* Ba2LaTaO6 in R-3, Pt substituting for Ta, 1 in 4: DFT-LDA (remark: doubtful: it includes the strain energy of another functional's geometry) substitution energy E$_{sub}$ 8.93 eV